At the LDA level, an antiparallel bilayer of CdI2-type ZnCl2 on PtS2 sliding from AbC AcB to AbC BaC stacking (stacking listed bottom to top, anions in uppercase, layers strained to a common in-plane lattice constant) (remark: not checked against measurements) shows a peak interlayer shear stress (out of AbC BaC stacking) of 277 MPa.
At the rev-vdW-DF2 level, a parallel bilayer of MoS2 sliding from AbA BcB to AbA CaC stacking (under a vertical pressure of 1 GPa, sites lettered from the bottom, anions in capitals) (remark: not checked against measurements) shows a peak interlayer shear stress of 715 MPa.